First-principles data

dissociation step *Al(CH2CHCH2)(C2H5)2 → *Al(CH2CHCH2)(C2H5) + *C2H5 on the (110) facet of NiAl terminated by both Al and Ni
functional: harmonic transition-state theory on RPBE//rev-vdW-DF2
lg(k_rev/s⁻¹) at 300 °C, site-normalised, unit coverages: 5.6
reactive sticking coefficient at 300 °C (log10): -11.5

aluminium (space group Fm-3m), under a constant hydrostatic pressure of 4 GPa, in shear on (111) along [11-2], other stresses relaxed, stress and strain counted from the hydrostatic state
functional: GGA-PBEsol
remark: past the first instability in r2SCAN
shear force per unit deformed area at 17.5% shear strain: 3.95 GPa
shear force per unit deformed area at 19.2% shear strain: 4.02 GPa
shear force per unit deformed area at 21% shear strain: 3.95 GPa
shear force per unit deformed area at 24.5% shear strain: 3.52 GPa

MoCl5 adsorbed on Mo(110) precovered with 3.6 C2H5 per nm², 1.12 nm² cell
functional: optB88-vdW//rev-vdW-DF2
remark: the same calculation in rev-vdW-DF2 missed its lab check on clean surfaces; the layer rearranges into a higher form than its reference, and a lower one may exist; it may split as it lands
adsorbate binding energy (negative = attractive): -5.87 eV

gas-phase dissociative ionization e⁻ + NiCl2(SMe2) → NiCl2⁺ + Me2S + 2 e⁻
functional: ωB97M-V//ωB97X-D3(BJ)
remark: not checked against measurements; a ground state's spin is unsure; spin-contaminated
0 K thermochemical threshold energy: 12.48 eV

hydroxyl-covered monoclinic ZrO2(-111) with a bridging OH density of 4.5 × 10¹⁴ cm⁻², surface O atom (bonded to H and Zr, and to C of the adsorbate; 0.7 Å above the adsorbate-free surface's top heavy atom) beside intact adsorbed acetylacetone (enol), coverage 0.75 per nm²
functional: PBEsol ΔSCF on r²SCAN+rVV10 geometries
remark: its lab check passed, but had no case like this; at best metastable, as a reacted form is lower; a bond of the surface opens
O 1s core-level binding energy (CLBE, from the surface's pre-adsorption vacuum level, aligned to one measured peak): 537.40 eV
oxygen 1s core-electron binding energy shift (ΔCEBE) from the same level in the substrate: 2.57 eV

amorphous oxide with a metal composition of In:Ga:Zn = 5:1:6, O atom (bonded to 4 In; 2.61 Å from the defect) at an O vacancy holding two H (charge 0; as two H on metals; the missing O was bonded to 3 In; nearest metals In at 2.0 Å, In at 2.4 Å, In at 2.5 Å, In at 2.6 Å and In at 3.1 Å)
functional: r²SCAN
remark: such values missed their lab check; a learned potential made the glass; includes a lasting rearrangement of the glass
¹⁷O quadrupole coupling C_Q (eQV_zz/h): 2.73 MHz
quadrupole asymmetry parameter η: 0.45

clean TiO2 anatase (101), ordered monolayer of the thiol C12H23F3S (R-SH → RS* + H*, R = 12,12,12-trifluorododecyl, H* on a surface anion), 3.88 molecules per nm², 3 per cell
functional: rev-vdW-DF2
remark: this kind of calculation missed its lab check; protons moved, so the layer isn't quite the equation's product
height of the monolayer's topmost atom above that of the uncoated surface, excluding hydrogen atoms: 13.5 Å

LuAl (space group Pbcm), r2SCAN structure, axes c < a < b
functional: LAK
a-axis ρ₀λ figure of merit in the constant-mean-free-path approximation: 31.9 ×10⁻¹⁶ Ω m²
resistivity–mean free path product for transport along b, constant-λ approximation: 29.1 ×10⁻¹⁶ Ω m²
ρ₀λ product along c (constant mean free path approximation): 16.2 ×10⁻¹⁶ Ω m²
resistivity-mean free path product ρλ in the constant-λ approximation (from the orientationally averaged conductivity): 23.6 ×10⁻¹⁶ Ω m²

otherwise clean Si(001)-2×1 at ε∥ = +1.5%, reaction SiH2* → SiH* + H* (decomposition of an adsorbed fragment; the group's H moves to a surface Si atom that is two bonds from its site) bridging the two atoms of one dimer (Si and Si), 2.44 nm² cell
functional: transition-state theory on r²SCAN+rVV10
remark: this method missed its lab check on barriers; the path was followed in a higher electronic state
log10 k (k in s⁻¹) at 400 °C: 4.2
log10 k (k in s⁻¹) at 600 °C: 6.2
log10 k (k in s⁻¹) at 800 °C: 7.5
log10 k (k in s⁻¹) at 1000 °C: 8.3

cluster of 5 Rh atoms on Ir(111), unreacted with the surface
functional: GGA-PBEsol
remark: the same calculation in r2SCAN+rVV10 missed its lab check; its magnetic state differs between methods
energy of the heaped or upright form less the flat-lying form: 1.10 eV

CH3C(CH2)CH3* dissociation to CH3C(CH2)CH2* + H* at the (110) surface of tungsten
functional: harmonic transition-state theory on rev-vdW-DF2
remark: this method missed its lab check on barriers
log₁₀ of the forward rate constant kf (s⁻¹) at 200 °C: 8.5
log₁₀ of the forward rate constant kf (s⁻¹) at 300 °C: 9.4
log₁₀ of the forward rate constant kf (s⁻¹) at 400 °C: 10.0
lg(k_rev/s⁻¹) at 300 °C, site-normalised, unit coverages: 0.9
reactive sticking coefficient at 300 °C (log10): 0.0

reaction BC* → B* + C* on Al-terminated γ-TiAl(110)
functional: rev-vdW-DF2
TS B···C distance (bond cleavage): 2.64 Å
transition-state imaginary-mode wavenumber with immobile slab atoms, sign dropped: 115 cm^-1
net charge on the adsorbate at the saddle point (Bader partitioning): -3.78 e
zero-point energy correction to the forward activation energy: -0.05 eV

otherwise H-terminated Ge(110), loss peak (mostly the Ge-H stretch of GeH bonded to three Ge) in the infrared difference spectrum (after less before, reacting groups only, field normal to the surface, 20 cm-1 line width) of the step SiH3* → SiH* + H2(g) (at two bonded surface atoms (Ge-SiH3 and Ge-H)), 1.4 nm² cell
functional: r²SCAN+rVV10
remark: not checked against measurements; this method's intensities are noisy on Si and Ge, and weak ones by twofold or more; the product may have lower forms
IR int. loss (normalized per cell, height-matched single line): 29 km/mol

nickel monosilicide (space group Pnma), freestanding nanowire (growth direction [010], diameter 0.43 nm), 4 atoms per repeat, as Ni2Si2
functional: r²SCAN
mean relative bond-length change Δd/d0 on relaxing the ideal bulk-truncated structure: -7.5 %
maximum internuclear distance across the wire: 3.3 Å

gadolinium and niobium co-doped tetragonal-phase HfO2 (P42/nmc), at 12.5% and 12.5% of cation sites, respectively, stress-free, one quasi-random Hf24Gd4Nb4O64 cell
functional: HSE
remark: not checked against measurements; the tetragonal cell is distorted, and is tetragonal only on average; 4f levels left out
calculated VBM–CBM gap (counting any defect levels): 4.92 eV

low-density a-InGaZnO4 model with ρ = 5.53 g·cm⁻³, H atom (neighbours Zn at 1.70 Å (which has 3 O), In at 1.92 Å (5 O); nearest O at 2.62 and 2.91 Å) at an O vacancy holding two H (charge 0; as two H on metals; the missing O was bonded to 2 In and 1 Zn; nearest metals In at 2.0 Å, Zn at 2.1 Å, In at 2.1 Å, Zn at 3.6 Å and Zn at 3.6 Å)
functional: HSE06 on r²SCAN geometries
remark: such values missed their lab check, which had only other elements; a learned potential made the glass
electric quadrupole coupling constant C_Q of the ²H nucleus: 0.071 MHz
quadrupole asymmetry parameter η: 0.06

gas-phase dissociation CoCp(CO)(PH3) → CoCp(PH3) + CO
functional: ωB97M-V//ωB97X-D3(BJ)
remark: not checked against measurements
BDE at 0 K: 1.03 eV

fluorinated monoclinic HfO2(001) surface with 7.6 bridging F atoms per nm², surface Hf atom (bonded to 4 O and 2 F, and to Cl of the adsorbate; 1.0 Å below the adsorbate-free surface's top heavy atom) beside intact adsorbed MoO2Cl2, coverage 0.95 per nm²
functional: PBEsol ΔSCF on r²SCAN+rVV10 geometries
remark: its lab check passed, but had no case like this; one of several forms of this termination; the surface is metastable, as it has a lower form; partly dissociated, with a bond stretched by over 18%; less sure for a transition metal in a compound
hafnium 4f7/2 core-electron binding energy shift (ΔCEBE) from the same level in the substrate: 0.57 eV

polar orthorhombic HfO2 (space group Pca2_1) with compensating V_O on 3.12% of O sites and Al on 12.5% of cation sites, the dopants filling adjacent cation planes normal to the b axis in turn, stress-free, Hf28Al4O62 cell, uniform polarization reversal with oxygen crossing the cation planes, through Pbcm
functional: GGA-PBEsol
remark: not checked against measurements
energy barrier for polarization reversal: 178.9 meV per formula unit
energy difference between the reversed and initial states at fixed dopant positions: 1.6 meV per formula unit
c-axis spontaneous polarization, half the polarization change on switching: 74.5 μC/cm²

LuNiPb (space group P-62m), r2SCAN structure
functional: r²SCAN + SOC + Boltzmann transport with a constant relaxation time
remark: the same calculation in r2SCAN missed its lab check on Hall coefficients for a constant mean free path; so anisotropic that a polycrystal's value can lie far from the mean
295 K ordinary Hall coeff. (low field, B along a, − for electrons, + for holes): -0.645 ×10⁻¹⁰ m³/C
low-field ordinary Hall coefficient RH at 295 K for B ∥ c: 30.6 ×10⁻¹⁰ m³/C
directionally averaged low-field Hall coefficient R0 at T = 295 K: 9.76 ×10⁻¹⁰ m³/C

Si dangling bond (three O back bonds) near the SiO2/Si(001) interface (model 2), 2.6 Å into the amorphous SiO2 from interface 1, total charge 0, reaction: Si• + NH3 → Si-NH2 + H
functional: HSE
remark: one path at one site in one model; the released atom ends up bonded, not free; an end point may not be fully relaxed; not checked against measurements
EIS − E(DB⁰) − E(NH3, gas): 0.47 eV

monolayer α-In2Se3 (tetrahedral side up) sliding over monolayer α-In2Se3 (tetrahedral side down) from the AbBcA BaCcB to the AbBcA CbAaC configuration, at +4% biaxial strain, sites lettered from the bottom, anions in capitals
functional: optB86b-vdW
remark: not checked against measurements; rough, as the gap is nearly or fully closed; sensitive to the choice of valence shells; a change to the β form may be easier than sliding
energy barrier for interlayer sliding: 31.75 meV per unit cell
interlayer slip barrier per unit interface area: 2.069 meV/Å²

an N vacancy near the interface of Si4O5N2 on Si(001), 2.1 Å into the amorphous Si4O5N2 from interface 1, at a site bonded to 3 Si
functional: HSE
remark: one site in one model; the defect moves or rebonds away from this site
total spin magnetic moment (q = +1): 0.00 Bohr magnetons
shortest distance between Si atoms on opposite sides of the vacancy, charge state +1: 2.94 Å

ruthenium monoaluminide (space group Pm-3m), (2 -1 1) face, unreconstructed, vicinal to Al-ended (100), lowest-energy edge termination in PBEsol at midway chemical potentials, whose least coordinated atom is Al with 6 neighbours, stoichiometric
functional: GGA-PBEsol
remark: not checked against measurements
work function φ: 4.30 eV